DFT results

As$_{12}$Sn$_{3}$Sr$_{14}$ in R3 / r²SCAN+rVV10 and r²SCAN / elastic constant (C11): 81.5 GPa / elastic constant (C12): 26.2 GPa / elastic constant (C13): 27.1 GPa / elastic constant (C33): 63.6 GPa / elastic constant (C44): 29.5 GPa / elastic constant (C14): 2.4 GPa
C$_{6}$H$_{4}$Cu$_{2}$N$_{2}$S$_{2}$ in Ama2 / r²SCAN and r²SCAN+rVV10 / largest Pockels coefficient: 4.02 pm/V / largest n3r: 39.4 pm/V / largest n3r over the permittivity along the field: 7.71 pm/V
F$_{3}$Ga$_{2}$O$_{9}$P$_{3}$ in P6$_{3}$/m, n-type conduction / r²SCAN + SOC / Seebeck coefficient at 300 K (doping 1e+18 per cm³): -417 μV/K / Seebeck coefficient at 300 K (doping 1e+19 per cm³): -226 μV/K / Seebeck coefficient at 300 K (doping 1e+20 per cm³): -75 μV/K
CdZnO2 in P3m1, at 300 K / r2SCAN / frequency below which heat is carried in 100 nm grains (50%): 74 cm-1 / frequency below which heat is carried in 100 nm grains (90%): 163 cm-1
BaAu2SnSeS3 in P1 / HSE06 / electronic permittivity: 6.13 / refractive index: 2.48 / birefringence: 0.303 / reflectance below the gap: 0.180 / electronic polarisability: 32.1 Å³ per formula unit
GeIn$_{2}$N$_{4}$Zn in I$\bar{4}$2m, absolute temperature 300 K / r2SCAN / frequency below which heat is carried in 100 nm grains (50%): 94 cm-1 / frequency below which heat is carried in 100 nm grains (90%): 167 cm-1
Ba$_{2}$O$_{6}$TiZr in Fm$\bar{3}$m, Ba 3d5/2 core level / HSE06 / binding energy from the valence band top: 772.82 eV
wurtzite ZnSe in P63mc / HSE06 / electronic permittivity: 5.95 / refractive index: 2.44 / birefringence: 0.025 / reflectance below the gap: 0.175 / electronic polarisability: 6.77 Å³ per formula unit; vs expt.: ZnSe (F-43m): electronic permittivity 6.1 (300 K), refractive index 2.61 (at 600 nm, CVD material)
GeOSSr in Pbcm / r2SCAN / mean longitudinal polar phonon: 46 meV
S$_{2}$TeY$_{2}$ in Immm, valence-band holes / r²SCAN + SOC / Seebeck coefficient at 900 K (doping 1e+18 per cm³): 750 μV/K / Seebeck coefficient at 900 K (doping 1e+19 per cm³): 552 μV/K / Seebeck coefficient at 900 K (doping 1e+20 per cm³): 356 μV/K / Seebeck coefficient at 900 K (doping 1e+21 per cm³): 174 μV/K
PbZrO3 in Pba2, electrons / HSE06 + SOC / highest power factor over relaxation time (300 K): 7.8 ×10¹⁰ W/(m K² s) / highest power factor over relaxation time (600 K): 21 ×10¹⁰ W/(m K² s) / highest power factor over relaxation time (900 K): 35 ×10¹⁰ W/(m K² s)
FeO$_{6}$RhSr in P312 / r²SCAN+U and HSE06 (remark: signs depend on the cell's orientation) / piezoelectric stress coefficient (e14): 0.00 C/m² / piezoelectric stress coefficient (e22): -0.21 C/m²